We ran scalar-relativistic Hartree-Fock on an isolated pair of neutral Cu and Y atoms (lowest electronic state found, head-on collision, by centre-of-mass energy) (remark: not checked against measurements) and found that its minimum internuclear distance at a collision energy of 3000 eV is 0.4203 Å.
We ran scalar-relativistic CCSD(T) on an isolated pair of neutral S and Au atoms (lowest electronic state found, head-on collision, by centre-of-mass energy) (remark: not checked against measurements) and found that its minimum internuclear distance at a collision energy of 1 eV is 1.735 Å, its minimum internuclear distance at a collision energy of 3 eV is 1.662 Å, its minimum internuclear distance at a collision energy of 10 eV is 1.510 Å, its minimum internuclear distance at a collision energy of 30 eV is 1.311 Å, its minimum internuclear distance at a collision energy of 100 eV is 1.061 Å and its minimum internuclear distance at a collision energy of 300 eV is 0.836 Å.
We ran scalar-relativistic PBE0 on an isolated pair of neutral Cl and Re atoms (lowest electronic state found, head-on collision, by centre-of-mass energy) (remark: not checked against measurements; lacks spin-orbit coupling, which matters here) and found that its minimum internuclear distance at a collision energy of 1 eV is 1.726 Å, its minimum internuclear distance at a collision energy of 3 eV is 1.662 Å, its minimum internuclear distance at a collision energy of 10 eV is 1.520 Å, its minimum internuclear distance at a collision energy of 30 eV is 1.318 Å and its minimum internuclear distance at a collision energy of 100 eV is 1.060 Å.
We ran scalar-relativistic r2SCAN on a neutral Al atom interacting with a neutral I atom in vacuum (lowest electronic state found, head-on collision, by centre-of-mass energy) (remark: not checked against measurements) and found that its minimum internuclear distance at a collision energy of 1000 eV is 0.549 Å and its minimum internuclear distance at a collision energy of 3000 eV is 0.3683 Å.